First-principles data

| Crystal | Symmetry | Case | Theory | Remark | Result |
|---|---|---|---|---|---|
| HfTiMoAu | P4mm | - | optB88-vdW | - | mean Fermi velocity 3.853 10⁵ m/s |
| ordered AlP0.5Sb0.5 | R-3m | - | LDA | doubtful | mean Fermi velocity 8.572 10⁵ m/s |
| B11 AgTi | P4/nmm | - | LDA | doubtful | mean Fermi velocity 2.297 10⁵ m/s |
| L12 Pt3Ag | Pm-3m | - | PBEsol | - | mean Fermi velocity 4.334 10⁵ m/s |
| MgGa2 | P6/mmm | - | optB88-vdW | doubtful | mean Fermi velocity 11.78 10⁵ m/s |
| CaRuAs | P-6m2 | - | r2SCAN | doubtful | mean Fermi velocity 3.632 10⁵ m/s |
| YRhC2 | Amm2 | - | r2SCAN+D3(BJ)-ATM+SOC | doubtful | mean Fermi velocity 3.652 10⁵ m/s |
| LaYSn2 | P4/mmm | - | HISS | doubtful | mean Fermi velocity 4.077 10⁵ m/s |
| AgIn2Sn | P4mm | - | LDA | doubtful | mean Fermi velocity 8.324 10⁵ m/s |
| WPd2In | P4/mmm | - | LDA | doubtful | mean Fermi velocity 4.683 10⁵ m/s |
| hcp gold | P63/mmc | - | TM | doubtful | mean Fermi velocity 13.02 10⁵ m/s |
| SrMgIrGa | R3m | - | rVV10 | doubtful | mean Fermi velocity 4.290 10⁵ m/s |
| MgNbPt2 | P4/mmm | - | r2SCAN | doubtful | mean Fermi velocity 6.166 10⁵ m/s |
| NbGa | Cmcm | (010) biaxial strain, ε = -1.5% | HSE06 | - | mean Fermi velocity 4.914 10⁵ m/s; energy relative to the unstrained cell 7.960 meV/atom; mean in-plane stress, positive in tension -5.178 GPa |
| Hf2ZnN | R-3m | +2.4% equibiaxial strain in (0001), other strain components zero | r2SCAN | doubtful | mean Fermi velocity 5.023 10⁵ m/s |
| MgScPdSn | F-43m | - | BLYP | doubtful | mean Fermi velocity 5.321 10⁵ m/s |